hexagonal boron nitride, aluminum substituting for boron (AlB), at the measured lattice, charge -1, spin 1/2, about Cs symmetry, nucleus: N with 3 B at 1.44 to 1.50 Å, 1.5 Å from the atom with the most spin by PBEsol on HSE06 geometries (remark: this charge is never the stable one) -> isotropic hyperfine parameter A_iso of ¹⁴N 22.5 MHz, ¹⁴N anisotropic hyperfine constant b (A∥ = a + 2b) 3.50 MHz, ¹⁴N quadrupole coupling constant e²qQ/h 0.94 MHz, site spin magnetisation (Voronoi-cell integration) 0.077 electrons
GaN (gallium nitride), zinc substituting for gallium paired with lithium substituting for gallium (ZnGa–LiGa), charge -1, spin 1, about Cs symmetry, nucleus: N with 3 Ga at 1.95 Å and 1 Li at 2.28 Å, with the most spin by HSE -> isotropic hyperfine parameter A_iso of ¹⁴N 13.2 MHz, ¹⁴N anisotropic hyperfine constant b (A∥ = a + 2b) 17.9 MHz, ¹⁴N quadrupole coupling constant e²qQ/h 4.39 MHz, asymmetry parameter of the electric-field-gradient (EFG) tensor 0.03, site spin magnetisation (Voronoi-cell integration) 0.775 electrons, s-orbital spin population in the atom's PAW sphere 0.019 electrons
β-silicon nitride, rhodium substituting for silicon (RhSi), charge -2, spin 3/2, about Cs symmetry, nucleus: N with 3 Si at 1.74 to 1.76 Å, 2.95 Å from the atom with the most spin by PBEsol on HSE06 geometries -> isotropic hyperfine parameter A_iso of ¹⁴N 3.94 MHz, ¹⁴N anisotropic hyperfine constant b (A∥ = a + 2b) 0.85 MHz, ¹⁴N quadrupole coupling constant e²qQ/h -2.11 MHz, site spin magnetisation (Voronoi-cell integration) 0.053 electrons
AlN (aluminum nitride), nitrogen self-interstitial paired with germanium substituting for aluminum (N_i–Ge_Al), charge -1, spin 1/2, about Cs symmetry, nucleus: N with 4 Al at 1.87 to 1.90 Å, 3.24 Å from the atom with the most spin by PBEsol on HSE06 geometries (remark: this charge is never the stable one) -> isotropic hyperfine parameter A_iso of ¹⁴N 9.32 MHz, ¹⁴N anisotropic hyperfine constant b (A∥ = a + 2b) 1.00 MHz, ¹⁴N quadrupole coupling constant e²qQ/h -0.14 MHz, site spin magnetisation (Voronoi-cell integration) 0.027 electrons
zircon-type ZrSiO4, nitrogen substituting for oxygen paired with nitrogen substituting for oxygen (NO–NO), charge -1, spin 1/2, about C1 symmetry, nucleus: N with 1 Si at 1.66 Å and 2 Zr at 2.04 to 2.19 Å, part of the defect, 2.76 Å from the atom with the most spin by DD-PBE0 on HSE06 geometries (remark: this charge is never the stable one) -> isotropic hyperfine parameter A_iso of ¹⁴N 10.5 MHz, ¹⁴N anisotropic hyperfine constant b (A∥ = a + 2b) 6.46 MHz, ¹⁴N quadrupole coupling constant e²qQ/h 0.99 MHz, site spin magnetisation (Voronoi-cell integration) 0.124 electrons
Si2N2O (disilicon dinitride oxide) (Cmc2_1, orthorhombic), oxygen on the nitrogen site paired with nitrogen on the oxygen site (ON–NO), charge +1, spin 1/2, about C1 symmetry, nucleus: N with 3 Si at 1.72 Å, 2.68 Å from the atom with the most spin by HSE -> isotropic hyperfine parameter A_iso of ¹⁴N 8.01 MHz, ¹⁴N anisotropic hyperfine constant b (A∥ = a + 2b) 3.27 MHz, ¹⁴N quadrupole coupling constant e²qQ/h -1.90 MHz, asymmetry parameter of the electric-field-gradient (EFG) tensor 0.02, site spin magnetisation (Voronoi-cell integration) 0.057 electrons, s-orbital spin population in the atom's PAW sphere 0.003 electrons
wurtzite ZnO (P63mc), Ag on Zn's site next to N on O's site, charge +2, spin 1, about Cs symmetry, nucleus: N with 1 O at 1.26 Å, 1 Zn at 2.05 Å and 1 Ag at 2.13 Å, part of the defect and with the most spin by HSE -> isotropic hyperfine parameter A_iso of ¹⁴N 20.2 MHz, ¹⁴N anisotropic hyperfine constant b (A∥ = a + 2b) -16.6 MHz, ¹⁴N quadrupole coupling constant e²qQ/h 2.02 MHz, asymmetry parameter of the electric-field-gradient (EFG) tensor 0.61, site spin magnetisation (Voronoi-cell integration) 1.132 electrons, s-orbital spin population in the atom's PAW sphere 0.028 electrons
HfZrO4 (HZO) (Pc, monoclinic), scandium substituting for hafnium paired with nitrogen substituting for oxygen (ScHf–NO), polar orthorhombic phase, Hf and Zr in alternate (001) planes, charge +3, spin 1/2, on the O site with 2 Hf and 1 Zr at a mean 2.11 Å, about C1 symmetry, nucleus: N with 2 O at 1.34 to 1.35 Å, 1 Sc at 2.29 Å and 1 Hf at 2.30 Å, part of the defect and with the most spin by PBEsol on HSE06 geometries -> isotropic hyperfine parameter A_iso of ¹⁴N 17.1 MHz, ¹⁴N anisotropic hyperfine constant b (A∥ = a + 2b) 29.7 MHz, ¹⁴N quadrupole coupling constant e²qQ/h 4.51 MHz, site spin magnetisation (Voronoi-cell integration) 0.498 electrons
ferroelectric orthorhombic hafnia, nitrogen substituting for oxygen paired with nitrogen substituting for oxygen (NO–NO), charge +3, spin 1/2, on the O site with 3 Hf at a mean 2.10 Å and the O site with 4 Hf at a mean 2.18 Å, about C1 symmetry, nucleus: N with 1 N at 1.17 Å and 2 Hf at 2.21 to 2.24 Å, part of the defect, 1.17 Å from the atom with the most spin by PBEsol on HSE06 geometries (remark: the electron may be partly the host's own) -> isotropic hyperfine parameter A_iso of ¹⁴N -1.61 MHz, ¹⁴N anisotropic hyperfine constant b (A∥ = a + 2b) 16.8 MHz, ¹⁴N quadrupole coupling constant e²qQ/h 4.08 MHz, site spin magnetisation (Voronoi-cell integration) 0.301 electrons